DFT results

compound & case & theory & remark & E$_{seg}$ at the most stable segregation site, relative to an interstitial site in bulk Mo (negative if bound) [eV] \\
\hline
O at the Σ9 (221)[1-10] symmetric tilt grain boundary in bcc Mo & one solute atom per 0.89 nm² & RPBE & the same calculation in r2SCAN missed its lab check & -2.60 \\